DFT results

According to DD-PBE0 on HSE06 geometries, the point defect Pt_Zn in wurtzite zinc oxide in P6₃mc, no. 186 (charge -1, spin 1/2, about Cs symmetry, nucleus: Zn with 4 O at 1.98 to 1.99 Å, 2.85 Å from the atom with the most spin, mean of 2 alike) (remark: the sign means little, as η is near 1) has a ⁶⁷Zn quadrupolar coupling constant CQ of 6.27 MHz.